Calculated properties

At the PBE0@PBE level, the (110) surface of chalcopyrite AgGaS2 (4.1 Å slab) shows a theoretical bandgap energy of 4.41 eV. As measured, bulk AgGaS2 (I-42d) has a band gap of 2.7 eV (300 K, thermal gap).
According to PBE+D4, the (11-20) surface of rhombohedral LiAlS2 (R3m) (9.5 Å slab) (remark: doubtful: it includes the strain energy of another functional's geometry) has a surface formation energy of 0.48 J/m².
At the DFT-PBEsol level, trigonal Cs3CdPb2F9 (P-3m1) shows a V/N of 20.7 Å3/atom.
At the r2SCAN+D3(BJ)-ATM level, the (100) surface of Ga2AlAs3 (Imm2) (10.0 Å film) shows a surface formation energy of 0.89 J/m².
According to r2SCAN+SOC, Se substituting for As (next to 3 Ga and 1 In) in In3GaP2As2 (R3m) (1 in 8) (remark: doubtful: it includes the strain energy of another functional's geometry) has a substitution energy of 0.31 eV.
According to PET-OMat-S (machine-learned potential), MnCo3 (Pmmm) (remark: without LO-TO splitting) has a highest-frequency Γ mode without LO–TO splitting of 244 cm-1.
According to SevenNet-l3i5 (machine-learned potential), the (001) surface of rock-salt CdO (7.0 Å slab) has a surface formation energy of 0.52 J/m². As measured, CdO (Fm-3m) has a mean surface energy of 0.5 J/m² (rough surface enthalpy from heat of dissolution of powder, heat of solution calorimetry).
At the revPBE level, B2 CoFe (Pm-3m) (remark: doubtful) shows a N(E) within ~0.4 eV of E_F of 0.587 states/eV per atom and a spin polarization around the Fermi energy of -49.75 %.